Calculated properties

NaLiLaYTe$_4$ (P2/m)
functional: r2SCAN
remark: doubtful
CBM effective mass: 0.47 m_e

ordered Si$_{0.75}$Ge$_{0.25}$S$_2$ (I-42m)
functional: r2SCAN+D3(BJ)
CBM effective mass: 0.58 m_e

InAl$_2$GaBAs$_5$ (Cm)
functional: r2SCAN+SOC
CBM effective mass: 0.34 m_e

Mg$_2$ZnPb$_3$Se$_3$Te$_3$ (P31m)
functional: HISS
CBM effective mass: 0.21 m_e

InGa$_4$Al$_3$As$_8$ (R3m)
functional: HSE06
CBM effective mass: 0.08 m_e

Sr2ScSbO6 (Fm-3m)
functional: PBEsol
remark: doubtful
CBM effective mass: 0.57 m_e

Sr$_2$LuPO$_6$ (Fm-3m)
functional: PBEsol
CBM effective mass: 0.58 m_e

Mg3CdO2S2 (C2)
functional: PBEsol
CBM effective mass: 0.23 m_e

Sr$_2$ZrSnO$_6$ (C2/m)
functional: r2SCAN+D3(BJ)-ATM
CBM effective mass: 0.53 m_e

In$_4$Ga$_2$P$_3$As$_3$ (Pmm2)
functional: HSE06
CBM effective mass: 0.06 m_e

ScWN$_3$ (Pm)
functional: EV93
CBM effective mass: 0.27 m_e

MgHg2ZnTe4 (P-4m2)
functional: PBEsol
CBM effective mass: 0.04 m_e

CdHgZn$_2$Se$_4$ (P-42m)
functional: GLLB-SC
CBM effective mass: 0.07 m_e

LuInGa$_2$N$_4$ (I-4)
functional: mBEEF
CBM effective mass: 0.21 m_e

Mg$_6$GeO$_8$ (Fm-3m)
functional: LDA+U
CBM effective mass: 0.37 m_e

Ba$_2$LuPO$_6$ (Fm-3m)
functional: vdW-DF2
CBM effective mass: 0.39 m_e

ordered Sn$_{0.25}$Ge$_{0.75}$S$_2$ (P-4)
functional: GLLB-SC
CBM effective mass: 0.58 m_e

Ba$_2$TlNbO$_6$ (Fm-3m)
functional: PBEsol
CBM effective mass: 0.33 m_e

TiSe$_2$I$_2$ (C2/m)
functional: r2SCAN+D3(BJ)-ATM
remark: doubtful
CBM effective mass: 1.33 m_e

Sr$_2$AsPS$_6$ (R3)
functional: rVV10
CBM effective mass: 0.86 m_e

Li$_2$GeSe$_2$Te (Imm2)
functional: HSE06
CBM effective mass: 0.31 m_e

ordered Mg$_{0.75}$Cd$_{0.25}$O (P-43m)
functional: r2SCAN
CBM effective mass: 0.31 m_e

Ag$_2$InScSe$_3$S (P1)
functional: r2SCAN-L
CBM effective mass: 0.34 m_e

ScSi$_2$TaO$_8$ (I-4m2)
functional: SG4
CBM effective mass: 1.68 m_e